Ga2ScYN4 (P4mm) (fixed YScIn2N4 cell) was studied in DFT-LDA (remark: doubtful: the gap is so narrow that the bands may be inverted), where its reciprocal of the direction-averaged inverse hole effective mass equals 0.227 m0.

CdTe ((001) plane strained biaxially by +3.6%) was studied in DFT (PBEsol), where its average electron effective mass equals 0.05 m0. In the lab, unstrained CdTe (zincblende, F-43m) shows an electron mass of 0.096 m_e (298 K).

Within DFT (PBEsol), beta1-AlCu3 (Fm-3m) is found to have a unit-cell edge length a of 5.768 Å, a crystal density of 7.533 g/cm³, an average nearest-neighbor distance of 2.498 Å, a minimum distance from Cu to its nearest neighbors of 2.498 Å and a longest Cu–X distance (X = first-shell neighbor) of 2.498 Å. As measured, it has a = 5.84 Å (DO_3).

WVCN (R3m) was studied in DFT (PBEsol), where its E_f equals -0.44 eV atom⁻¹.

Within DFT (PBEsol), AlIrWTi (F-43m) is found to have an E_f of -0.35 eV atom⁻¹.

Within DFT-LDA, Ta2CSi (Pmm2) is found to have a volume of 14.0 Å³/atom.

Within DFT (PBE), chalcopyrite-type ZnGeP2 is found to have a reciprocal of the direction-averaged inverse hole effective mass of 0.191 m0. As measured, it has a hole mass of 0.5 m_e (260 to 430 K, transport).

alpha-Ca ((001) plane strained biaxially by -1.5%) was studied in DFT-LDA, where its D(E) averaged from about 0.2 eV below to about 0.2 eV above EF equals 1.298 states/eV per atom, its average Fermi velocity equals 3.385 10⁵ m/s, its polarization-averaged intraband plasma energy equals 3.655 eV, its unscreened plasma energy in the basal plane equals 3.690 eV, its free-carrier plasma energy in the c direction equals 3.583 eV and its directionally averaged resistivity–mean free path product equals 12.34 10⁻¹⁶ Ω m².